Cl⁻ + InCl₂(NH₃)⁺ ion-pair channel of gas-phase InCl₃(NH₃) under electron impact | PBE0-D3(BJ)//ωB97X-D3(BJ) (remark: not checked against measurements) | thermochemical threshold energy at 0 K: 7.41 eV
monoclinic hafnium oxide (P2₁/c), H substitutional on O, on the 4e site with 3 Hf + 1 O neighbours at a mean 2.19 Å | DD-RSH-CAM | distance from the H atom to its nearest neighbour, Hf (charge +1): 2.10 Å | displacement of the H atom from the lattice site (charge +1): 0.06 Å | distance from the H atom to its nearest neighbour, Hf (charge 0): 2.08 Å | displacement of the H atom from the lattice site (charge 0): 0.13 Å | distance from the H atom to its nearest neighbour, Hf (charge -1): 2.01 Å | displacement of the H atom from the lattice site (charge -1): 0.55 Å